Ga_{Zr}–V_{O} in m-ZrO2 (charge 0, spin 1/2, on the O site with 3 Zr at a mean 2.09 Å, about C1 symmetry, nucleus: O with 1 Ga at 1.91 Å and 2 Zr at 2.04 to 2.16 Å, 4.04 Å from the atom with the most spin) was studied in HSE06 (remark: this charge is never the stable one), where its oxygen-17 hyperfine interaction tensor eigenvalue closest to zero equals -16.7 MHz, its ¹⁷O principal hyperfine coupling constant (middle by magnitude) equals -16.9 MHz, its principal component of A(¹⁷O) with the largest absolute value equals -23.9 MHz and its core-polarisation term of the isotropic ¹⁷O HFCC equals 1.56 MHz. C_{O}–Mg_{Hf} in baddeleyite-type HfO2 (charge -1, spin 1/2, on the O site with 3 Hf at a mean 2.08 Å, about C1 symmetry, nucleus: O with 4 Hf at 2.15 to 2.22 Å, 2.65 Å from the atom with the most spin) was studied in HSE06 (remark: this charge is never the stable one), where its oxygen-17 hyperfine interaction tensor eigenvalue closest to zero equals -10.7 MHz, its ¹⁷O principal hyperfine coupling constant (middle by magnitude) equals -10.9 MHz, its principal component of A(¹⁷O) with the largest absolute value equals -26.3 MHz and its core-polarisation term of the isotropic ¹⁷O HFCC equals 3.85 MHz. Ag_{Zn}–Na_{Zn} in ZnO (charge -1, spin 1/2, about Cs symmetry, nucleus: O with 4 Zn at 1.96 to 1.98 Å, 4.9 Å from the atom with the most spin, mean of 2 alike) was studied in HSE06 (remark: sensitive to the k-mesh), where its oxygen-17 hyperfine interaction tensor eigenvalue closest to zero equals -0.61 MHz, its ¹⁷O principal hyperfine coupling constant (middle by magnitude) equals -0.66 MHz, its principal component of A(¹⁷O) with the largest absolute value equals -5.01 MHz and its core-polarisation term of the isotropic ¹⁷O HFCC equals 1.11 MHz. Ge on Si's site next to interstitial Li in alpha-quartz SiO2 (space group P3221) (charge 0, spin 1/2, about C1 symmetry, nucleus: O with 2 Si at 1.61 Å, 3.35 Å from the atom with the most spin) was studied in HSE06 (remark: this charge is never the stable one), where its oxygen-17 hyperfine interaction tensor eigenvalue closest to zero equals -14.1 MHz, its ¹⁷O principal hyperfine coupling constant (middle by magnitude) equals -14.1 MHz, its principal component of A(¹⁷O) with the largest absolute value equals -19.1 MHz and its core-polarisation term of the isotropic ¹⁷O HFCC equals 0.88 MHz. The Mn_{Al} defect in alpha-Al2O3 (charge 0, spin 2, about C1 symmetry, nucleus: O with 3 Al at 1.83 to 1.97 Å and 1 Mn at 2.07 Å, 2.07 Å from the atom with the most spin) was studied in HSE06, where its oxygen-17 hyperfine interaction tensor eigenvalue closest to zero equals -7.73 MHz, its ¹⁷O principal hyperfine coupling constant (middle by magnitude) equals -7.94 MHz, its principal component of A(¹⁷O) with the largest absolute value equals -12.8 MHz and its core-polarisation term of the isotropic ¹⁷O HFCC equals 1.18 MHz. Li on Mg's site next to N on O's site in MgO (space group Fm-3m) (charge +1, spin 1/2, about C1 symmetry, nucleus: O with 5 Mg at 2.02 to 2.07 Å and 1 Li at 2.30 Å, 2.73 Å from the atom with the most spin) was studied in HSE06 (remark: this charge is never the stable one), where its oxygen-17 hyperfine interaction tensor eigenvalue closest to zero equals 0.42 MHz, its ¹⁷O principal hyperfine coupling constant (middle by magnitude) equals 0.48 MHz, its principal component of A(¹⁷O) with the largest absolute value equals -12.8 MHz and its core-polarisation term of the isotropic ¹⁷O HFCC equals 3.40 MHz. Within HSE06, Al_{Si}–F_{O} in zircon (ZrSiO4) (charge -1, spin 1/2, about Cs symmetry, nucleus: O with 1 Si at 1.61 Å and 2 Zr at 2.19 to 2.21 Å, 2.21 Å from the atom with the most spin, mean of 2 alike) is found to have an oxygen-17 hyperfine interaction tensor eigenvalue closest to zero of 2.36 MHz, a ¹⁷O principal hyperfine coupling constant (middle by magnitude) of 7.72 MHz, a principal component of A(¹⁷O) with the largest absolute value of 8.18 MHz and a core-polarisation term of the isotropic ¹⁷O HFCC of 0.62 MHz. Mn on Hf's site in HfSiO4 (space group I41/amd) (charge +1, spin 2, about Cs symmetry, nucleus: O with 1 Si at 1.57 Å and 1 Hf at 2.07 Å, 2.74 Å from the atom with the most spin) was studied in HSE06 (remark: the ground state is unsure), where its oxygen-17 hyperfine interaction tensor eigenvalue closest to zero equals -0.01 MHz, its ¹⁷O principal hyperfine coupling constant (middle by magnitude) equals -0.28 MHz, its principal component of A(¹⁷O) with the largest absolute value equals -16.6 MHz and its core-polarisation term of the isotropic ¹⁷O HFCC equals 4.40 MHz. Within HSE06, La on Hf's site next to Y on Hf's site in HfZrO4 (space group Pc) (polar orthorhombic phase, Hf and Zr in alternate (001) planes, charge -1, spin 1/2, about C1 symmetry, nucleus: O with 1 O at 2.13 Å, 1 Hf at 2.19 Å, 2 Zr at 2.19 to 2.28 Å and 1 Y at 2.38 Å, 2.13 Å from the atom with the most spin) (remark: this charge is never the stable one) is found to have an oxygen-17 hyperfine interaction tensor eigenvalue closest to zero of -7.50 MHz, a ¹⁷O principal hyperfine coupling constant (middle by magnitude) of -7.66 MHz, a principal component of A(¹⁷O) with the largest absolute value of -193 MHz and a core-polarisation term of the isotropic ¹⁷O HFCC of 53.0 MHz. Within HSE06, the Co_{Ge} defect in argutite (GeO2) (charge -2, spin 3/2, about D2h symmetry, nucleus: O with 3 Ge at 1.87 to 1.90 Å, 4.46 Å from the atom with the most spin, mean of 8 alike) is found to have an oxygen-17 hyperfine interaction tensor eigenvalue closest to zero of -0.32 MHz, a ¹⁷O principal hyperfine coupling constant (middle by magnitude) of -0.35 MHz, a principal component of A(¹⁷O) with the largest absolute value of -0.96 MHz and a core-polarisation term of the isotropic ¹⁷O HFCC of 0.07 MHz. Ge_{Y}–Ge_{Y} in bixbyite Y2O3 (charge +1, spin 1/2, on the Y site with 6 O at a mean 2.28 Å and the Y site with 6 O at a mean 2.28 Å, about C1 symmetry, nucleus: O with 1 Ge at 1.82 Å and 2 Y at 2.26 to 2.32 Å, 1.82 Å from the atom with the most spin) was studied in HSE06 (remark: this charge is never the stable one), where its oxygen-17 hyperfine interaction tensor eigenvalue closest to zero equals -32.3 MHz, its ¹⁷O principal hyperfine coupling constant (middle by magnitude) equals -32.4 MHz, its principal component of A(¹⁷O) with the largest absolute value equals -78.0 MHz and its core-polarisation term of the isotropic ¹⁷O HFCC equals 11.8 MHz.